DFT (LDA) gives the barium vanadium chloride BaVCl6 [#148] a net magnetization of 0.12 μ_B/atom. hybrid DFT (HSE06) predicts that NiCrYBaO5 [#99] has a net magnetization of 0.33 μ_B/atom. DFT (PBEsol) gives the manganese iron sulfide MnFe3S4 [#111] (on the lattice of MnFe3Se4) a net magnetization of 0.15 μ_B/atom. HSE12 predicts that FeCo3Pd intermetallic [#1] (Cm order) has a net magnetization of 1.92 μ_B/atom. r2SCAN+rVV10 gives La2NiVO6 [R-3] (remark: not the ground state) a net magnetization of 0.30 μ_B/atom. DFT (r2SCAN) gives the strontium calcium ruthenium oxide Sr2CaRuO6 [#87] (-1.6% biaxial strain in the (001) plane) a net magnetization of 0.20 μ_B/atom. DFT (LDA) predicts that Sc3CoPt2 intermetallic [#123] has a net magnetization of 0.03 μ_B/atom. DFT (PBEsol) gives Fe5Pb intermetallic [#123] (spins alternating (110) planes) a net magnetization of 0.00 μ_B/atom. DFT (r2SCAN) gives RhBaSeO6 [#149] a net magnetization of 0.11 μ_B/atom. MN15-L predicts that Ti2Co3Ni2Al3 [P4mm] (remark: doubtful) has a net magnetization of 0.27 μ_B/atom. MS0 predicts that GdSn3 intermetallic [#123] (-0.5% uniaxial strain along [110]) has a net magnetization of 0.00 μ_B/atom. DFT (r2SCAN) predicts that GdIn2 intermetallic [#191] has a net magnetization of 2.42 μ_B/atom. DFT (r2SCAN) predicts that the sodium erbium telluride NaErTe2 [#166] has a net magnetization of 0.75 μ_B/atom. hybrid DFT (HSE06) predicts that MnFeCo6 intermetallic [#139] has a net magnetization of 2.23 μ_B/atom. hybrid DFT (HSE06) gives UAu2 intermetallic [#63] a net magnetization of 1.09 μ_B/atom. hybrid DFT (HSE06) predicts that Mn2GeBr6 [#162] has a net magnetization of 1.11 μ_B/atom.